Simulation summary

crystal, system, method, remark, "base-10 logarithm of the per-site net rate in s⁻¹ at 150 °C, assuming no competing reactions", "base-10 logarithm of the per-site net rate in s⁻¹ at 250 °C, assuming no competing reactions", "base-10 logarithm of the per-site net rate in s⁻¹ at 350 °C, assuming no competing reactions"
amorphous SiO2 with 4.1 OH per 100 Å² of surface, "reaction [C4H10O3P]* + Mo(cht)(CO)3 → [C4H10O3P]Mo(cht)(CO)2* + CO (Mo(cht)(CO)3 = tricarbonyl(cycloheptatriene)molybdenum) at a full inhibitor layer of butylphosphonic acid (bound by BuPO3H2 + OH* → PC4H10O3* + H2O; 3.4 per nm²), 1.45 nm² cell, gas at 10 Pa", transition-state theory on r²SCAN+rVV10, not checked against measurements; a spectator ligand has slipped on or left its metal; an unconfirmed saddle; one patch of a glass that a learned potential made; the separated products may be too high; the slab has a lower form; with estimated vibrations, -16.1, -13.0, -10.9